Within a collision-limit estimate on r2SCAN-D4//PBE0-D3(BJ) with Lindemann falloff, the gas-phase reaction CHF3 → CHF2 + F (remark: not checked against measurements) is found to have a log10 of an upper bound on the rate constant in s⁻¹ at 300 °C, in 100 Pa of N₂ of -31.7.
the gas-phase reaction Ta(CH3)3Cl2 → Ta(CH3)3Cl + Cl was studied in a collision-limit estimate on ωB97M-V//PBE0-D3(BJ) with Lindemann falloff (remark: not checked against measurements), where its log10 of an upper bound on the rate constant in s⁻¹ at 300 °C, in 100 Pa of N₂ equals -19.7.
the gas-phase reaction Al(C2H5)2F → Al(C2H5)2 + F was studied in a collision-limit estimate on PBE0-D3(BJ) with Lindemann falloff (remark: not checked against measurements), where its log10 of an upper bound on the rate constant in s⁻¹ at 300 °C, in 100 Pa of N₂ equals -41.6.
the gas-phase reaction BHF2 → BF2 + H was studied in a collision-limit estimate on CCSD(T)//PBE0-D3(BJ) with Lindemann falloff (remark: not checked against measurements), where its log10 of an upper bound on the rate constant in s⁻¹ at 300 °C, in 100 Pa of N₂ equals -29.0.
Within a collision-limit estimate on ωB97M-V//PBE0-D3(BJ) with Lindemann falloff, the gas-phase reaction NbH3Cp2 → NbHCp2 + H2 (remark: not checked against measurements; the products need a change of spin) is found to have a log10 of an upper bound on the rate constant in s⁻¹ at 300 °C, in 100 Pa of N₂ of 6.6.
Within a collision-limit estimate on ωB97M(2)//PBE0-D3(BJ) with Lindemann falloff, the gas-phase reaction Al(CH3CH(CH2)CH3)Cl2 → AlCl2 + CH3CH(CH2)CH3 (remark: not checked against measurements) is found to have a log10 of an upper bound on the rate constant in s⁻¹ at 300 °C, in 100 Pa of N₂ of -11.4.
the gas-phase reaction Al(N(CH3)2)3 → Al(N(CH3)2)2 + N(CH3)2 was studied in a collision-limit estimate on CCSD(T)//PBE0-D3(BJ) with Lindemann falloff (remark: not checked against measurements), where its log10 of an upper bound on the rate constant in s⁻¹ at 300 °C, in 100 Pa of N₂ equals -14.9.
Within a collision-limit estimate on ωB97M-V//PBE0-D3(BJ) with Lindemann falloff, the gas-phase reaction AlH2F → AlHF + H (remark: not checked against measurements) is found to have a log10 of an upper bound on the rate constant in s⁻¹ at 300 °C, in 100 Pa of N₂ of -20.4.
the gas-phase reaction CH3 → CH2 + H was studied in a collision-limit estimate on ωB97M-V//PBE0-D3(BJ) with Lindemann falloff (remark: not checked against measurements), where its log10 of an upper bound on the rate constant in s⁻¹ at 300 °C, in 100 Pa of N₂ equals -30.5.
the gas-phase reaction MoHCp(CO)3 → MoCp(CO)3 + H was studied in a collision-limit estimate on ωB97M(2)//PBE0-D3(BJ) with Lindemann falloff (remark: not checked against measurements), where its log10 of an upper bound on the rate constant in s⁻¹ at 300 °C, in 100 Pa of N₂ equals -9.9.
Within a collision-limit estimate on ωB97M-V//PBE0-D3(BJ) with Lindemann falloff, the gas-phase reaction Nb((CH3)3CN)(N(CH3)2)3 → Nb(CH3C(CH3)N)(N(CH3)2)3 + CH3 (remark: not checked against measurements) is found to have a log10 of an upper bound on the rate constant in s⁻¹ at 300 °C, in 100 Pa of N₂ of -5.6.
the gas-phase reaction SiH2Cl2 → SiH2Cl + Cl was studied in a collision-limit estimate on PBE0-D3(BJ) with Lindemann falloff (remark: not checked against measurements), where its log10 of an upper bound on the rate constant in s⁻¹ at 300 °C, in 100 Pa of N₂ equals -25.8.
Within a collision-limit estimate on CCSD(T)//PBE0-D3(BJ) with Lindemann falloff, the gas-phase reaction SiI3N(CH3)2 → SiI2N(CH3)2 + I (remark: not checked against measurements) is found to have a log10 of an upper bound on the rate constant in s⁻¹ at 300 °C, in 100 Pa of N₂ of -8.7.
Within a collision-limit estimate on CCSD(T)//PBE0-D3(BJ) with Lindemann falloff, the gas-phase reaction CH3CHCH2 → CH2CH + CH3 (remark: not checked against measurements) is found to have a log10 of an upper bound on the rate constant in s⁻¹ at 300 °C, in 100 Pa of N₂ of -19.6.
the gas-phase reaction AlF3 → AlF2 + F was studied in a collision-limit estimate on ωB97M-V//PBE0-D3(BJ) with Lindemann falloff (remark: not checked against measurements), where its log10 of an upper bound on the rate constant in s⁻¹ at 300 °C, in 100 Pa of N₂ equals -44.4.
the gas-phase reaction cyclo[C(CH(CH3)2)CH2CH2C(CH3)CHCH] → cyclo[C(CH3)CH2CH2C(CHCH3)CHCH] + CH3 was studied in a collision-limit estimate on CCSD(T)//PBE0-D3(BJ) with Lindemann falloff (remark: not checked against measurements), where its log10 of an upper bound on the rate constant in s⁻¹ at 300 °C, in 100 Pa of N₂ equals -6.4.
the gas-phase reaction MoO2F2 → MoO2F + F was studied in a collision-limit estimate on ωB97M-V//PBE0-D3(BJ) with Lindemann falloff (remark: not checked against measurements), where its log10 of an upper bound on the rate constant in s⁻¹ at 300 °C, in 100 Pa of N₂ equals -32.4.
Within a collision-limit estimate on PBE0-D3(BJ) with Lindemann falloff, the gas-phase reaction PtCl2 → PtCl + Cl (remark: not checked against measurements; spin-orbit coupling is treated only roughly) is found to have a log10 of an upper bound on the rate constant in s⁻¹ at 300 °C, in 100 Pa of N₂ of -20.7.
the gas-phase reaction RuOF2 → RuF2 + O was studied in a collision-limit estimate on CCSD(T)//PBE0-D3(BJ) with Lindemann falloff (remark: not checked against measurements; a ground state's spin is unsure; spin-orbit coupling is treated only roughly; the products need a change of spin), where its log10 of an upper bound on the rate constant in s⁻¹ at 300 °C, in 100 Pa of N₂ equals -24.0.
Within a collision-limit estimate on ωB97M-V//PBE0-D3(BJ) with Lindemann falloff, the gas-phase reaction Ir(EtCp)(chd) → Ir(chd) + EtCp (chd: 1,3-cyclohexadiene) (remark: not checked against measurements) is found to have a log10 of an upper bound on the rate constant in s⁻¹ at 300 °C, in 100 Pa of N₂ of -27.1.
the gas-phase reaction cyclo[C(CCH)CHCHCHCHCH] → cyclo[C(CCH)CHCHCCHCH] + H was studied in a collision-limit estimate on CCSD(T)//PBE0-D3(BJ) with Lindemann falloff (remark: not checked against measurements), where its log10 of an upper bound on the rate constant in s⁻¹ at 300 °C, in 100 Pa of N₂ equals -26.1.
the gas-phase reaction CH3NCH2 → CH2N + CH3 was studied in a collision-limit estimate on ωB97M-V//PBE0-D3(BJ) with Lindemann falloff (remark: not checked against measurements), where its log10 of an upper bound on the rate constant in s⁻¹ at 300 °C, in 100 Pa of N₂ equals -11.3.
the gas-phase reaction CH3CH2C(O)CHCHCCH → CHCCHCHCO + C2H5 was studied in a collision-limit estimate on PBE0-D3(BJ) with Lindemann falloff (remark: not checked against measurements), where its log10 of an upper bound on the rate constant in s⁻¹ at 300 °C, in 100 Pa of N₂ equals -6.5.
the gas-phase reaction iPr-dad → CH3CH(CH3)NCHCHNCHCH3 + CH3 (iPr-dad: 1,4-diisopropyl-1,4-diazabutadiene) was studied in a collision-limit estimate on ωB97M-V//PBE0-D3(BJ) with Lindemann falloff (remark: not checked against measurements), where its log10 of an upper bound on the rate constant in s⁻¹ at 300 °C, in 100 Pa of N₂ equals -7.1.
the gas-phase reaction HfCl3 → HfCl2 + Cl was studied in a collision-limit estimate on ωB97M(2)//PBE0-D3(BJ) with Lindemann falloff (remark: not checked against measurements), where its log10 of an upper bound on the rate constant in s⁻¹ at 300 °C, in 100 Pa of N₂ equals -31.1.
Within a collision-limit estimate on r2SCAN-D4//PBE0-D3(BJ) with Lindemann falloff, the gas-phase reaction SiCl3F → SiCl2F + Cl (remark: not checked against measurements) is found to have a log10 of an upper bound on the rate constant in s⁻¹ at 300 °C, in 100 Pa of N₂ of -24.9.
Within a collision-limit estimate on ωB97M-V//PBE0-D3(BJ) with Lindemann falloff, the gas-phase reaction WO3 → WO2 + O (remark: not checked against measurements; spin-contaminated; the products need a change of spin) is found to have a log10 of an upper bound on the rate constant in s⁻¹ at 300 °C, in 100 Pa of N₂ of -38.5.
the gas-phase reaction Al(EtCp)(CH3)2 → Al(cyclo[C(CH2)CHCHCHCH])(CH3)2 + CH3 was studied in a collision-limit estimate on CCSD(T)//PBE0-D3(BJ) with Lindemann falloff (remark: not checked against measurements), where its log10 of an upper bound on the rate constant in s⁻¹ at 300 °C, in 100 Pa of N₂ equals -9.7.
Within a collision-limit estimate on ωB97M(2)//PBE0-D3(BJ) with Lindemann falloff, the gas-phase reaction RhF6 → RhF5 + F (remark: not checked against measurements) is found to have a log10 of an upper bound on the rate constant in s⁻¹ at 300 °C, in 100 Pa of N₂ of -0.9.
the gas-phase reaction Ir(MeCp)(chd) → IrH(chd) + cyclo[C(CH2)CHCHCHCH] (chd: 1,3-cyclohexadiene) was studied in transition-state theory on ωB97M-V//PBE0-D3(BJ) with Lindemann falloff (remark: this method missed its lab check on main-group rates; the saddle lies below the separated products; a bond opens before this saddle, over an unknown barrier), where its log10 of an upper bound on the rate constant in s⁻¹ at 300 °C, in 100 Pa of N₂ equals -14.9.
the gas-phase reaction MoH2(EtCp)2 → MoH2(EtCp) + EtCp was studied in a collision-limit estimate on ωB97M(2)//PBE0-D3(BJ) with Lindemann falloff (remark: not checked against measurements; far from the other functionals; a ground state's spin is unsure; the products need a change of spin), where its log10 of an upper bound on the rate constant in s⁻¹ at 300 °C, in 100 Pa of N₂ equals -26.0.
the gas-phase reaction cyclo[CH(CH3)CH2CH2CH2CH2] → cyclo[CH2CH2CH2CH2CH] + CH3 was studied in a collision-limit estimate on CCSD(T)//PBE0-D3(BJ) with Lindemann falloff (remark: not checked against measurements), where its log10 of an upper bound on the rate constant in s⁻¹ at 300 °C, in 100 Pa of N₂ equals -13.6.